Sc2RhCuAl4 (Amm2) by r²SCAN -> ω_p 3.71 eV, rms electron group velocity at E_F 4.56 ×10⁵ m/s, ρ·λ 17.8 ×10⁻¹⁶ Ω m², minimum unscreened plasma frequency 2.63 eV, maximum plasma energy ħω_p 4.71 eV, resistivity–mean free path product along the best axis 11.9 ×10⁻¹⁶ Ω m²
Sc2RhSi2 (P4/mbm) by r²SCAN -> ω_p 3.26 eV, rms electron group velocity at E_F 3.43 ×10⁵ m/s, ρ·λ 16.4 ×10⁻¹⁶ Ω m², minimum unscreened plasma frequency 2.83 eV, maximum plasma energy ħω_p 3.98 eV, resistivity–mean free path product along the best axis 11.0 ×10⁻¹⁶ Ω m²
LaHf2Ir2 (I4/mmm) by r²SCAN -> ω_p 3.67 eV, rms electron group velocity at E_F 3.78 ×10⁵ m/s, ρ·λ 14.8 ×10⁻¹⁶ Ω m², minimum unscreened plasma frequency 3.12 eV, maximum plasma energy ħω_p 3.92 eV, resistivity–mean free path product along the best axis 13.2 ×10⁻¹⁶ Ω m²
BaPdSb2 (Cmcm) by r2SCAN+rVV10 -> ω_p 3.53 eV, rms electron group velocity at E_F 6.86 ×10⁵ m/s, ρ·λ 28.5 ×10⁻¹⁶ Ω m², minimum unscreened plasma frequency 2.10 eV, maximum plasma energy ħω_p 4.39 eV, resistivity–mean free path product along the best axis 19.5 ×10⁻¹⁶ Ω m²
LaY3Al8 (R3m) by r²SCAN -> ω_p 3.05 eV, rms electron group velocity at E_F 3.24 ×10⁵ m/s, ρ·λ 20.9 ×10⁻¹⁶ Ω m², minimum unscreened plasma frequency 2.89 eV, maximum plasma energy ħω_p 3.13 eV, resistivity–mean free path product along the best axis 19.8 ×10⁻¹⁶ Ω m²
La4CoZn2 (P21/m) by r²SCAN -> ω_p 2.24 eV, rms electron group velocity at E_F 2.55 ×10⁵ m/s, ρ·λ 26.5 ×10⁻¹⁶ Ω m², minimum unscreened plasma frequency 1.91 eV, maximum plasma energy ħω_p 2.52 eV, resistivity–mean free path product along the best axis 21.2 ×10⁻¹⁶ Ω m²
La2RhPd4Sb3 (P-4m2) by r²SCAN -> ω_p 3.36 eV, rms electron group velocity at E_F 3.55 ×10⁵ m/s, ρ·λ 16.9 ×10⁻¹⁶ Ω m², minimum unscreened plasma frequency 1.97 eV, maximum plasma energy ħω_p 3.87 eV, resistivity–mean free path product along the best axis 13.1 ×10⁻¹⁶ Ω m²
Ca3PdSn5 (P-62m) by r²SCAN -> ω_p 4.25 eV, rms electron group velocity at E_F 6.97 ×10⁵ m/s, ρ·λ 20.2 ×10⁻¹⁶ Ω m², minimum unscreened plasma frequency 3.59 eV, maximum plasma energy ħω_p 4.54 eV, resistivity–mean free path product along the best axis 18.4 ×10⁻¹⁶ Ω m²
SrZn2GaSn (I4mm) by r²SCAN -> ω_p 4.84 eV, rms electron group velocity at E_F 9.04 ×10⁵ m/s, ρ·λ 20.1 ×10⁻¹⁶ Ω m², minimum unscreened plasma frequency 3.66 eV, maximum plasma energy ħω_p 5.33 eV, resistivity–mean free path product along the best axis 17.2 ×10⁻¹⁶ Ω m²
Mg7Ag2Zn2 (Imm2) by r²SCAN -> ω_p 6.27 eV, rms electron group velocity at E_F 9.33 ×10⁵ m/s, ρ·λ 12.4 ×10⁻¹⁶ Ω m², minimum unscreened plasma frequency 6.08 eV, maximum plasma energy ħω_p 6.36 eV, resistivity–mean free path product along the best axis 12.1 ×10⁻¹⁶ Ω m²
La2AgIn3 (Cm) by r²SCAN -> ω_p 2.50 eV, rms electron group velocity at E_F 3.17 ×10⁵ m/s, ρ·λ 29.6 ×10⁻¹⁶ Ω m², minimum unscreened plasma frequency 2.21 eV, maximum plasma energy ħω_p 2.75 eV, resistivity–mean free path product along the best axis 25.5 ×10⁻¹⁶ Ω m²
PbCl3 (Pmmn) by r2SCAN+rVV10 -> ω_p 3.74 eV, rms electron group velocity at E_F 11.2 ×10⁵ m/s, ρ·λ 39.3 ×10⁻¹⁶ Ω m², minimum unscreened plasma frequency 0.03 eV, maximum plasma energy ħω_p 6.48 eV, resistivity–mean free path product along the best axis 13.1 ×10⁻¹⁶ Ω m²